crystal & space group & case & method & remark & result \\
\hline
β-PbF2(111) & - & ligand transfer F* + SiCl2(CH3)2 → Cl* + SiFCl(CH3)2, which hands Cl to a top Pb atom (originally bonded to 7 F), 1.35 nm² cell & rev-vdW-DF2//r2SCAN+rVV10 & r2SCAN+rVV10 missed its lab check on barriers; a barrierless path may exist; a lower path may exist; a more strongly bound state lies off this path & overall barrier (largest rise from any state to a later one, desorption included) 0.28 eV \\
antiferrodistortive strontium titanium oxide & - & $\mathrm{Va_{Ti}}$ defect, M$_{tot}$ = 0 μ_B at q = 0, M$_{tot}$ = 1 μ_B at q = -1, metastable state at q = 0 & HSE06 & a lower electronic state was found; one charge is never the lowest (negative U); one charge would lose its carrier to a band; depends on the cell's size; the host itself traps this carrier about as well; may include a distortion of the host itself & transition level above valence band (0/-1) -0.02 eV; transition level below conduction band (0/-1) 3.38 eV \\
HfO2 & Pca21 & N on O's site, on the O site with 3 Hf neighbours at a mean 2.10 Å, net spin 1 μB at charge 0 and 0 μB at charge -1, in a metastable form at charge -1 & r2SCAN + one-dimensional multiphonon theory with HSE06 coupling & from an extrapolated curve; other routes probably dominate; near or past the s-wave limit, so it only shows fast capture; such values missed their lab check badly, and real capture can be far faster & direct multiphonon capture cross-section at 300 K (hole capture at charge -1) 4.7e-14 cm² \\
V-doped 3C-SiC (F-43m, 7.6×10²⁰ cm⁻³, 1.56% of Si sites substituted) & - & ordered neutral dopants, r2SCAN lattice parameters of the pristine host, site symmetry -42m, spin-orbit coupling neglected & LAK on r2SCAN geometries & not checked against measurements & calculated band gap of the undoped host 2.134 eV \\
an extra W atom in organosilicate glass (SiCOH) with CH2 as a quarter of its bridges & - & mean over cells' lowest sites & r2SCAN+rVV10 on r2SCAN geometries & not checked against measurements; the glass is a bond-switching model & transition level above valence band (+2/+1) 0.75 eV; transition level above valence band (+1/0) 1.94 eV \\
a single Ru adatom on Cu(111) with Ti in a quarter of its top layer & - & - & transition-state theory on PBEsol with r2SCAN+rVV10's prefactor & not checked against measurements; the added element's arrangement is assumed; the prefactor is assumed, and may be tenfold off & rate per path of exchange with a surface atom (25 °C) 4000 s⁻¹; rate per path of exchange with a surface atom (100 °C) 270000 s⁻¹; rate per path of exchange with a surface atom (250 °C) 3.2e+07 s⁻¹; rate per path of exchange with a surface atom (400 °C) 4.6e+08 s⁻¹ \\
amorphous In-Ga-Zn-O (In:Ga:Zn = 1:3:6) & - & 21 Ga atoms, undefected host, quenched structure no. 5 & r2SCAN with semicore states & such values missed their lab check; a learned potential made the glass & mean size of the quadrupole coupling C_Q of ⁷¹Ga (over all) 17.3 MHz; mean size of the quadrupole coupling C_Q of ⁷¹Ga (over the 15 bonded to 4 O) 16.2 MHz; mean size of the quadrupole coupling C_Q of ⁷¹Ga (over the 6 bonded to 5 O) 20.1 MHz \\
anatase TiO2 with 1 Ga for Ti and 1 interstitial Li in 16 formula units & - & lowest arrangement found, stress-free & r2SCAN+rVV10 & this method missed its lab check; the rutile cell can't hold a distortion that may lower it; these methods wrongly put other TiO2 phases below rutile & energy relative to the rutile phase -7.8 meV per formula unit \\
β-gallia & - & $\mathrm{Re_{Ga}}$ defect, charge +3, spin 1/2, on the Ga site with 6 O at a mean 2.00 Å, about Cs symmetry, nucleus: O with 3 Ga at 1.94 to 2.15 Å and 1 Re at 2.02 Å, 2.02 Å from the atom with the most spin, mean of 2 alike & HSE06 & - & isotropic ¹⁷O hyperfine coupling a -1.29 MHz; axial ¹⁷O hyperfine coupling b (A∥ = a + 2b) -6.05 MHz; quadrupole coupling eQVzz/h of ¹⁷O -2.60 MHz; field-gradient asymmetry η 0.60; net spin on the atom (in its Voronoi cell) 0.041 electrons; net p spin on the atom (in its PAW sphere) 0.018 electrons \\
interstitial Ni in amorphous Ta$_3$N$_5$ & - & charge: +2, configurational average over supercells & r2SCAN & not checked against measurements; a learned potential made the glass; a lower path may be missing & barrier to migrate 10 Å from its lowest site 2.36 eV \\
corundum (aluminium oxide) & - & $\mathrm{N_{O}}$ defect, net magnetization 1 μB (q = +2), 0 μB (q = +1) & r2SCAN & the spin is unsure; such values missed their lab check & effective phonon energy (charge +2, along the +2/+1 configuration coordinate) 60 meV; relaxation energy (charge +1, from the geometry of charge +2) 1.75 eV; Huang Rhys factor (charge +1, from the geometry of charge +2) 26; effective phonon energy (charge +1, along the +2/+1 configuration coordinate) 61 meV; emission width at 0 K (electron capture at charge +2) 0.85 eV \\
interstitial-type O defect near the boundary of non-crystalline ZrO$_2$ on non-crystalline Al$_2$O$_3$ & - & in Al$_2$O$_3$ (amorphous), d = 1.5 Å from interface 1, bonded neighbours 1 Al + 3 Zr and 3 Al + 1 Zr in charge states +2 and -2, respectively & r2SCAN & one site in one model; a metastable level in HSE06; not converged with the cell's size; the same calculation in HSE06 missed its lab check & transition level above valence band of amorphous ZrO2 (0/-1) 1.46 eV \\